We ran HSEsol on ordered In0.8Al0.2P0.8Sb0.2 [Imm2, no. 44] (at 1 GPa) and found that its onset of strong absorption (10 per μm) is 2.519 eV, its reflectance at 589 nm is 30.84 %, its refractive index at 589 nm is 3.476, its refractive index at 193 nm is 1.409 and its extinction coefficient at 193 nm is 2.608.
We ran r2SCANh on La2MoO6 [I-42m, no. 121] (at 6 GPa) and found that its onset of strong absorption (10 per μm) is 5.293 eV, its reflectance at 589 nm is 12.23 %, its refractive index at 589 nm is 2.076, its extinction coefficient at 589 nm is 0.000, its refractive index at 193 nm is 2.117 and its extinction coefficient at 193 nm is 0.557.
When tetragonal perovskite BaTiO3 ([100], [001] shear strain component = +1.8%) is calculated with AK13, the onset of strong absorption (10 per μm) is 3.195 eV, the reflectance at 589 nm is 18.28 %, the refractive index at 589 nm is 2.494, the extinction coefficient at 589 nm is 0.000, the refractive index at 193 nm is 2.024 and the extinction coefficient at 193 nm is 1.074. Experiment gives unstrained BaTiO3 (P4mm) a refractive index of 2.39 (single crystal, wavelength not explicitly stated).
When RhSnS [P2_1/c, no. 14] is calculated with DFT-PBEsol, the onset of strong absorption (10 per μm) is 0.914 eV, the reflectance at 589 nm is 50.46 %, the refractive index at 589 nm is 4.620, the extinction coefficient at 589 nm is 2.391, the refractive index at 193 nm is 1.448 and the extinction coefficient at 193 nm is 1.971.